Simulation summary

According to r2SCAN+rVV10, a single W adatom on Rh(111) under 3% of biaxial compression (remark: not checked against measurements; the slab's magnetism may be an artefact) has a hopping diffusion barrier E_hop along the lowest-barrier direction of 0.348 eV.
According to r2SCAN+rVV10, vacancy-compensated Mg-doped wurtzite AlN (Mg on 18.8% of cation sites, vacancies on 6.25% of N sites) (stress-free, one quasi-random Al39Mg9N45 cell, lowest unconstrained path found for polarization reversal in 48 formula units) has a saddle-point volume per cation site of 22.16 Å^3, a lattice parameter ratio c/a of the transition-state structure of 1.581 and a computed energy band gap (at the transition state) of 1.32 eV.
At the HSE06 ΔSCF on r2SCAN+rVV10 geometries level, a B atom (bonded to 3 Cl, and to O of the surface) of intact adsorbed BCl3 on OH- and NH-covered beta-phase Si3N4(0001) (6.0 and 6.0 per nm², respectively) (coverage 0.67 per nm²) (remark: its lab check passed, but had no case like this; the surface is metastable, as it has a lower form; a bond of the surface opens) shows a B 1s BE (vs. E_vac of the adsorbate-free surface, one-point calibration to experiment) of 198.02 eV.
According to LAK ΔSCF on r2SCAN geometries, an O atom (neighbours Ga at 1.86 Å (which has 4 O), In at 2.06 Å (6 O), In at 2.17 Å (6 O); 3.73 Å from the defect) at an O vacancy with one H 4.1 Å away (charge -1; as H on metal; the missing O was bonded to 3 In and 1 Ga; the metals nearest to the vacant site are In at 1.6 Å, In at 1.7 Å, In at 2.5 Å, In at 3.3 Å and In at 3.4 Å) in amorphous In-Ga-Zn oxide (In:Ga:Zn = 4:1:1) (remark: not checked against measurements; a learned potential made the glass; it may ionize in a larger cell; metals trap two of the electrons, and in HSE06 such forms are almost never as stable as charge +1; without the cell's charged background, about 0.2 eV higher per unit of positive charge) has a XPS chemical shift ΔEb of the O 1s level relative to its mean in the defect-free film of -0.43 eV.
At the HISS level, an As dangling-bond defect (Ga2In back-bonded) in the near-interface region of the Al2O3/In0.5Ga0.5As(110) stack (1.0 Å into the In0.5Ga0.5As from interface 1, the upper (110) face of In0.5Ga0.5As against Al2O3, total charge 0, reaction: As• + H2O → As-OH + H) (remark: one path at one site in one model; the released atom ends up bonded, not free; an end point may not be fully relaxed; the climb out of an intermediate well exceeds this barrier; more than one step, with one saddle converged; not checked against measurements) shows a reverse activation energy of 0.52 eV.
At the DFT-r2SCAN level, NbN (Fm-3m) (in uniaxial strain normal to (111), lateral lattice held) (remark: in r2SCAN the structure is unstable, or nearly so, even before it's strained) shows a length of the most stretched Nb–N bond at 0% tensile strain of 2.206 Å, a length of the most stretched Nb–N bond at 1.2% tensile strain of 2.214 Å, a length of the most stretched Nb–N bond at 3% tensile strain of 2.228 Å, a length of the most stretched Nb–N bond at 6% tensile strain of 2.251 Å, a length of the most stretched Nb–N bond at 9% tensile strain of 2.274 Å and a length of the most stretched Nb–N bond at 12% tensile strain of 2.297 Å.
According to DFT-r2SCAN, an extra Rh atom in amorphous Ga2O3 (charge +3, mean over cells' lowest sites) (remark: this method missed its lab check; a learned potential made the glass) has a distance from Rh to its nearest neighbor of 1.91 Å.
At the rev-vdW-DF2 level, the formation of Cl* and Si* from SiCl* on a CoSi2(110) slab whose termination exposes both Co and Si atoms shows a dTS(Si-Cl), breaking bond of 2.77 Å, a magnitude of the TS imaginary frequency with the slab atoms held fixed of 127 cm^-1, a net Bader charge of the adsorbate at the transition state of -0.21 e and a zero-point energy correction to the forward activation energy of -0.03 eV.